First-principles data

* AlMe2Cl adsorbate on Si(100)-(2×1) with every dimer atom carrying one Cl, not dissociated, surface concentration 0.85E14 cm-2: r²SCAN+rVV10 (remark: at best metastable, as a reacted form is lower in r2SCAN+rVV10) deformation energy of the surface 0.02 eV, deformation energy of the adsorbate 0.03 eV, interaction energy of the deformed adsorbate and surface -0.44 eV, nonlocal dispersion term of the adsorption energy -0.24 eV
* octafluorocyclobutane adsorbed on a free monolayer of WSe2, not dissociated, surface concentration 0.66E14 cm-2: r²SCAN+rVV10 deformation energy of the surface 0.00 eV, deformation energy of the adsorbate 0.01 eV, interaction energy of the deformed adsorbate and surface -0.35 eV, nonlocal dispersion term of the adsorption energy -0.29 eV
* atomic O adsorbed on bare β-Mo2N(001), coverage 0.69 per nm²: r²SCAN+rVV10 (remark: the surface is metastable, as it has a lower form) deformation energy of the surface 0.50 eV, interaction energy of the deformed adsorbate and surface -6.64 eV, nonlocal dispersion term of the adsorption energy -0.10 eV, zero-point energy change on adsorption 0.06 eV, highest harmonic wavenumber of the adsorbate 513 cm-1
* Si(OEt)4 adsorbed on Ru(0001), with a quarter layer of O in hcp hollows (2×2), not dissociated, surface concentration 0.99E14 cm-2: r²SCAN+rVV10 deformation energy of the surface 0.11 eV, deformation energy of the adsorbate 0.32 eV, interaction energy of the deformed adsorbate and surface -2.01 eV, nonlocal dispersion term of the adsorption energy -1.06 eV
* HCOOH adsorbed on β-Si3N4(0001) with 6.0 F and 6.0 NH per nm², coverage 0.67 per nm², intact: r²SCAN+rVV10 deformation energy of the surface 0.06 eV, deformation energy of the adsorbate 0.02 eV, interaction energy of the deformed adsorbate and surface -0.65 eV, nonlocal dispersion term of the adsorption energy -0.17 eV, zero-point energy change on adsorption 0.04 eV, highest harmonic wavenumber of the adsorbate 3585 cm-1
* benzotriazole adsorbed on bare cubic TaN(100), distorted, coverage 0.65 per nm², intact: r²SCAN+rVV10 (remark: the thin slab distorts; the surface is metastable, as it has a lower form) deformation energy of the surface 0.81 eV, deformation energy of the adsorbate 1.25 eV, interaction energy of the deformed adsorbate and surface -4.73 eV, nonlocal dispersion term of the adsorption energy -0.67 eV
* acetone adsorbed on bare monoclinic HfO2(-111), not dissociated, surface concentration 0.76E14 cm-2: r²SCAN+rVV10 (remark: a bond of the surface opens) deformation energy of the surface 1.62 eV, deformation energy of the adsorbate 1.88 eV, interaction energy of the deformed adsorbate and surface -5.25 eV, nonlocal dispersion term of the adsorption energy -0.36 eV
* atomic fluorine on the bare Al(111) surface, coverage of 0.91 nm⁻²: r²SCAN+rVV10 deformation energy of the surface 0.17 eV, interaction energy of the deformed adsorbate and surface -5.29 eV, nonlocal dispersion term of the adsorption energy -0.03 eV, zero-point energy change on adsorption 0.05 eV, highest harmonic wavenumber of the adsorbate 737 cm-1
* ZnEt2 adsorbed on fluorinated bixbyite Y2O3(111), with 3.1 bridging F per nm², not dissociated, surface concentration 0.52E14 cm-2: r²SCAN+rVV10 deformation energy of the surface 0.19 eV, deformation energy of the adsorbate 0.42 eV, interaction energy of the deformed adsorbate and surface -1.99 eV, nonlocal dispersion term of the adsorption energy -0.48 eV
* 2,2,6,6-tetramethyl-3,5-heptanedione (enol) adsorbed on α-cristobalite SiO2(101) with 2.4 OSiMe3 and 2.4 OH per nm², not dissociated, surface concentration 0.61E14 cm-2: r²SCAN+rVV10 (remark: one of several forms of this termination) deformation energy of the surface 0.30 eV, deformation energy of the adsorbate 0.03 eV, interaction energy of the deformed adsorbate and surface -1.12 eV, nonlocal dispersion term of the adsorption energy -0.68 eV
* HNEtMe adsorbed on bare α-Al2O3(0001), not dissociated, surface concentration 0.73E14 cm-2: r²SCAN+rVV10 deformation energy of the surface 0.36 eV, deformation energy of the adsorbate 0.07 eV, interaction energy of the deformed adsorbate and surface -2.70 eV, nonlocal dispersion term of the adsorption energy -0.33 eV
* iPrOH adsorbed on amorphous InGaZnO4 with 6.9 OH per nm², not dissociated, surface concentration 0.86E14 cm-2: r²SCAN+rVV10 (remark: one small patch, and a learned potential made the glass; the surface is metastable, as it has a lower form) deformation energy of the surface 0.37 eV, deformation energy of the adsorbate 0.08 eV, interaction energy of the deformed adsorbate and surface -1.59 eV, nonlocal dispersion term of the adsorption energy -0.35 eV
* NH3 adsorbed on an isolated graphene sheet, not dissociated, surface concentration 0.77E14 cm-2: r²SCAN+rVV10 deformation energy of the surface 0.00 eV, deformation energy of the adsorbate 0.00 eV, interaction energy of the deformed adsorbate and surface -0.14 eV, nonlocal dispersion term of the adsorption energy -0.08 eV, zero-point energy change on adsorption 0.02 eV, highest harmonic wavenumber of the adsorbate 3590 cm-1
* EtOH adsorbed on TiN(111), with a full layer of NH in the places of the next N, not dissociated, surface concentration 1.08E14 cm-2: r²SCAN+rVV10 (remark: an idealized termination) deformation energy of the surface 0.06 eV, deformation energy of the adsorbate 0.01 eV, interaction energy of the deformed adsorbate and surface -0.56 eV, nonlocal dispersion term of the adsorption energy -0.23 eV
* SF6 adsorbed on hydroxylated hexagonal La2O3(0001) with 10.0 OH per nm², not dissociated, surface concentration 0.83E14 cm-2: r²SCAN+rVV10 (remark: one of several forms of this termination; the surface is metastable, as it has a lower form; at best metastable, as a reacted form is lower in r2SCAN+rVV10) deformation energy of the surface 0.01 eV, deformation energy of the adsorbate 0.00 eV, interaction energy of the deformed adsorbate and surface -0.39 eV, nonlocal dispersion term of the adsorption energy -0.29 eV
* Cl2 adsorbed on Ge(100)-(2×1), with one H on each dimer atom, coverage 0.78 per nm², intact: r²SCAN+rVV10 (remark: at best metastable, as a reacted form is lower in r2SCAN+rVV10) deformation energy of the surface 0.03 eV, deformation energy of the adsorbate 0.07 eV, interaction energy of the deformed adsorbate and surface -0.41 eV, nonlocal dispersion term of the adsorption energy -0.16 eV, zero-point energy change on adsorption 0.01 eV, highest harmonic wavenumber of the adsorbate 372 cm-1
* AlCl3 adsorbed on fluorinated anatase TiO2(001), with 4.7 terminal F per nm², not dissociated, surface concentration 0.78E14 cm-2: r²SCAN+rVV10 (remark: the real surface's reconstruction is left out) deformation energy of the surface 3.69 eV, deformation energy of the adsorbate 3.09 eV, interaction energy of the deformed adsorbate and surface -8.75 eV, nonlocal dispersion term of the adsorption energy -0.52 eV, zero-point energy change on adsorption 0.04 eV, highest harmonic wavenumber of the adsorbate 592 cm-1
* phenol adsorbed on bare W(110), coverage 0.88 per nm², intact: r²SCAN+rVV10 deformation energy of the surface 0.28 eV, deformation energy of the adsorbate 2.29 eV, interaction energy of the deformed adsorbate and surface -5.73 eV, nonlocal dispersion term of the adsorption energy -0.78 eV
* TaF5 on clean CoSi2(111) with a Si-Co-Si trilayer termination, not dissociated, surface concentration 0.91E14 cm-2: r²SCAN+rVV10 (remark: partly dissociated, with a bond stretched by over 18%) deformation energy of the surface 0.27 eV, deformation energy of the adsorbate 5.34 eV, interaction energy of the deformed adsorbate and surface -7.21 eV, nonlocal dispersion term of the adsorption energy -0.42 eV, zero-point energy change on adsorption 0.02 eV, highest harmonic wavenumber of the adsorbate 701 cm-1
* phenol adsorbed on bare Co(0001), not dissociated, surface concentration 1.19E14 cm-2: r²SCAN+rVV10 deformation energy of the surface 0.20 eV, deformation energy of the adsorbate 0.98 eV, interaction energy of the deformed adsorbate and surface -2.97 eV, nonlocal dispersion term of the adsorption energy -0.74 eV
* AlMe2Cl adsorbed on the bare Ir(111) surface, not dissociated, surface concentration 0.98E14 cm-2: r²SCAN+rVV10 (remark: partly dissociated, with a bond stretched by over 18%) deformation energy of the surface 0.36 eV, deformation energy of the adsorbate 2.64 eV, interaction energy of the deformed adsorbate and surface -5.43 eV, nonlocal dispersion term of the adsorption energy -0.60 eV
* MoCl5 adsorbed on OH-terminated 4H-SiC(0001), with one OH on each top Si atom, not dissociated, surface concentration 1.02E14 cm-2: r²SCAN+rVV10 (remark: the gap nearly closes, so it's sensitive to the cell and method; an idealized termination) deformation energy of the surface 0.01 eV, deformation energy of the adsorbate 0.05 eV, interaction energy of the deformed adsorbate and surface -0.56 eV, nonlocal dispersion term of the adsorption energy -0.40 eV, zero-point energy change on adsorption 0.02 eV, highest harmonic wavenumber of the adsorbate 467 cm-1
* trimethyl(pyrrolidino)silane adsorbed on bare α-MoO3(010), coverage 0.77 per nm², intact: r²SCAN+rVV10 (remark: the gap nearly closes, so it's sensitive to the cell and method; at best metastable, as a reacted form is lower in r2SCAN+rVV10) deformation energy of the surface 0.07 eV, deformation energy of the adsorbate 0.14 eV, interaction energy of the deformed adsorbate and surface -1.12 eV, nonlocal dispersion term of the adsorption energy -0.44 eV
* C2H2 on unpassivated, bare Cu(111), not dissociated, surface concentration 1.14E14 cm-2: r²SCAN+rVV10 deformation energy of the surface 0.16 eV, deformation energy of the adsorbate 2.96 eV, interaction energy of the deformed adsorbate and surface -4.97 eV, nonlocal dispersion term of the adsorption energy -0.25 eV, zero-point energy change on adsorption 0.06 eV, highest harmonic wavenumber of the adsorbate 3072 cm-1